r2SCAN+U run on SmNiO3 (space group R-3, rhombohedral) (remark: 4f levels left out) finished: calculated bandgap energy = 0.08 eV
DFT-HSE06 run on CuZn7Al7GeP8S8 (space group Cm, monoclinic) finished: V/N = 20.1 Å³/atom
DFT-HSE06 run on Be2Si3CN4 (space group P-4m2, tetragonal) finished: calculated bandgap energy = 3.12 eV
DFT-r2SCAN run on NaSrPaZrO6 (space group R3, rhombohedral) finished: calculated bandgap energy = 3.93 eV
r2SCAN+D4 run on Al2Te3 (space group C2/m) finished: ρ = 4.29 g/cc, E_hull (compound itself excluded from the hull) = 30 meV/atom [experiment: Al2Te3 (hexagonal): density 4.5 g/cm³ (298 K)]
DFT-HSE06 run on NiBe16Si16As32 (space group P2) finished: calculated SOC-corrected band gap = 1.19 eV
a learned potential, on a structure that the potential relaxed and DFT didn't run on Pt6CdZnAlSi8 (space group P3m1, trigonal) finished: equilibrium volume V0 from ML force field relaxation only (no DFT relaxation) = 16.33 Å³/atom, energy of formation ΔEf from a machine-learned interatomic potential at the geometry optimized with that potential rather than DFT = -0.450 eV/atom, ΔE_MLIP vs. competing phases (MLIP-relaxed, not DFT-relaxed) = 78 meV/atom
derived from HSE06, and from the study of self-trapping (r2SCAN+rVV10, with the carrier's self-interaction removed) run on KSbO3 (space group R-3, rhombohedral) finished: calculated band gap minus the self-trapped hole level depth = 1.95 eV
DFT-HSE06 run on RbKHfO2(O2) (space group C2/c, monoclinic) finished: calculated bandgap energy = 5.01 eV
r2SCAN+rVV10 run on AgBiO2 (space group R-3m) finished: V/N = 18.1 Å³/atom
DFT-r2SCAN run on SrNd3Al2O7N (space group Amm2) finished: V/N = 12.3 Å³/atom
DFT-r2SCAN run on Li2BeS2 (space group Ibam, orthorhombic) finished: calculated bandgap energy = 4.57 eV
r2SCAN+rVV10 run on W5N6 (space group P63/mcm, hexagonal) finished: shear modulus of elasticity = 247 GPa, E-modulus = 604 GPa
DFT-r2SCAN run on MgAl6GeP8 (space group Pmn21, orthorhombic) finished: total magnetic moment per atom = 0.00 μB/atom
DFT-r2SCAN run on ZrFe3 (space group R-3m, rhombohedral) finished: total magnetic moment per atom = 1.50 μB/atom
DFT-r2SCAN run on Zr8N9 (space group P63/mmc, hexagonal) finished: ρ = 6.80 g/cc, E_hull (compound itself excluded from the hull) = 106 meV/atom, cohesive energy Ec = 7.00 eV/atom, total density of states (TDOS) at EF = 0.30 per eV per atom
r2SCAN, with faces that a learned potential relaxed and DFT didn't run on Ca8Sb5O2I (space group I422, tetragonal), face: (0 0 1) finished: energy of formation of a 5 nm nanocrystal based on surface slabs optimised with an ML potential instead of DFT = -1.464 eV/atom
DFT-r2SCAN run on Ti6O7 (space group Fm-3m, cubic) (remark: with most of the surface rearranged) finished: area-weighted mean surface energy from the Wulff construction = 1.49 J/m², equilibrium crystal shape (ECS) flatness = 1, equilibrium crystal shape (ECS) elongation = 1, degree of sphericity of the equilibrium crystal habit = 0.93, formation energy of a 5 nm nanoparticle = -2.773 eV/atom
DFT-r2SCAN run on Y3Ge8 (space group Immm) finished: V/N = 20.8 Å³/atom
DFT-r2SCAN run on Ni5Sb4O15 (space group P-3, trigonal) finished: shear modulus of elasticity = 102 GPa, E-modulus = 261 GPa
DFT-r2SCAN run on CaMg7B16 (space group P6/mmm, hexagonal) finished: ρ = 2.68 g/cc, E_hull (compound itself excluded from the hull) = 78 meV/atom, cohesive energy Ec = 4.89 eV/atom, total density of states (TDOS) at EF = 0.21 per eV per atom
DFT-r2SCAN run on Hf3Hg2N2 (space group R-3m, rhombohedral) finished: V/N = 15.8 Å³/atom
r2SCAN+rVV10 run on K2NiF4-type Ca2GeO4 finished: total magnetic moment per atom = 0.00 μB/atom
DFT-r2SCAN run on Na3Sr2NbO6 (space group Fddd, orthorhombic) finished: total magnetic moment per atom = 0.00 μB/atom